Calculated properties

* bismuth nickel selenide (BiNiSe) (P3m1): r2SCAN+rVV10 unscreened Drude plasma frequency ħω_p 5.17 eV, minimum unscreened plasma energy over polarizations 3.90 eV, lowest plasmon frequency 8.08 eV, solar absorptivity of the opaque material 39 %, luminous transmittance T_lum for a 10 nm thin film 18 %, hyperbolic window width 0.00 eV
* MgPd3Au12 intermetallic (P4/mmm): r2SCAN unscreened Drude plasma frequency ħω_p 6.45 eV, minimum unscreened plasma energy over polarizations 6.32 eV, Q_LSP (−ε′/ε″) at 633 nm 0.76, solar absorptivity of the opaque material 29 %, luminous transmittance T_lum for a 10 nm thin film 36 %, hyperbolic window width 0.00 eV
* YScNi4 (F-43m): r2SCAN unscreened Drude plasma frequency ħω_p 3.14 eV, lowest plasmon frequency 10.44 eV, Q_LSP (−ε′/ε″) at 633 nm 0.67, solar absorptivity of the opaque material 35 %, luminous transmittance T_lum for a 10 nm thin film 23 %, interband ε2 averaged over 800–2500 nm 55
* Sr2CaMg6 intermetallic (P6/mmm): r2SCAN unscreened Drude plasma frequency ħω_p 3.98 eV, minimum unscreened plasma energy over polarizations 3.67 eV, lowest plasmon frequency 9.71 eV, Q_LSP (−ε′/ε″) at 633 nm 1.3, solar absorptivity of the opaque material 24 %, luminous transmittance T_lum for a 10 nm thin film 45 %
* Mg3Ag4Sn2 intermetallic (C2/m): r2SCAN unscreened Drude plasma frequency ħω_p 5.03 eV, minimum unscreened plasma energy over polarizations 4.68 eV, lowest plasmon frequency 10.91 eV, Q_LSP (−ε′/ε″) at 633 nm 0.26, solar absorptivity of the opaque material 35 %, luminous transmittance T_lum for a 10 nm thin film 18 %
* Ti3Ru2Sn3 (P-62m): r2SCAN unscreened Drude plasma frequency ħω_p 2.81 eV, minimum unscreened plasma energy over polarizations 2.48 eV, lowest plasmon frequency 16.89 eV, solar absorptivity of the opaque material 40 %, luminous transmittance T_lum for a 10 nm thin film 15 %, hyperbolic window width 0.00 eV
* lanthanum iridium palladium silicide (La3Ir2Pd2Si4) (Immm): r2SCAN unscreened Drude plasma frequency ħω_p 2.85 eV, minimum unscreened plasma energy over polarizations 2.54 eV, lowest plasmon frequency 14.58 eV, solar absorptivity of the opaque material 50 %, luminous transmittance T_lum for a 10 nm thin film 37 %, hyperbolic window width 0.00 eV
* ScGa7 intermetallic (Fm-3m): r2SCAN unscreened Drude plasma frequency ħω_p 8.00 eV, lowest plasmon frequency 14.04 eV, Q_LSP (−ε′/ε″) at 633 nm 1.4, solar absorptivity of the opaque material 16 %, luminous transmittance T_lum for a 10 nm thin film 12 %, interband ε2 averaged over 800–2500 nm 90